Compound  Symmetry  Case  Functional  Computed lowest direct gap minus fundamental gap (SOC included) [eV]
alpha-PbF2  Pnma  gap: HSE06, wavelength: 589, thickness: 500  HSE06 (with PBE's spin-orbit coupling added)  0.26
Cs₂KBiBr₆  #87  gap: HSE06, wavelength: 805, thickness: 500  HSE06 (with PBE's spin-orbit coupling added)  0.00
MgInGaTe4  I-4  gap: HSE06, wavelength: 589, thickness: 500  HSE06 (with PBE's spin-orbit coupling added)  0.00
Hg₄SeS₃  #6  gap: HSE06, wavelength: 589, thickness: 500  HSE06 (with PBE's spin-orbit coupling added)  0.53